First-principles data

formula; case; functional; remark; log10 of the rate constant of the reaction from the adsorbed state in s⁻¹ (250 °C)
a-SiO2 slab with 4.1 surface OH per nm²; "reaction [C2H3O2]* + HfCp(OMe)3 → OMe* + [C2H3O2]Hf(C5H5)(OMe)2 (HfCp(OMe)3 = (cyclopentadienyl)trimethoxohafnium) at a full inhibitor layer of acetic acid (bound by AcOH + OH* → C2H3O2* + H2O; 3.4 per nm²), cell footprint 1.45 nm², gas pressure set to 10 Pa"; transition-state theory on optB88-vdW//r2SCAN+rVV10; "not checked against measurements; one patch of a glass that a learned potential made; the slab has a lower form; with estimated vibrations"; 5.8